Calculated properties

La2Zr2O7 (Fd-3m) / DFT-r2SCAN / αV KT (r2SCAN, 300 K) 4.85 MPa/K